formula & symmetry & system & theory & remark & ΔE$_{f}$ [eV] \\
\hline
tetragonal Ba$_{2}$ScTaO$_{6}$ & P4/mmm & neutral $\mathrm{V_{O}}$ defect (next to 2 Sc), 30-atom cell, from the pure elements & MACE-MPA-0 (machine-learned potential) & - & 5.38 \\
rhombohedral TlAlSSe & R3m & neutral $\mathrm{V_{Se}}$ defect, 28-atom cell, from the pure elements & SCAN & doubtful: it includes the strain energy of another functional's geometry & 1.82 \\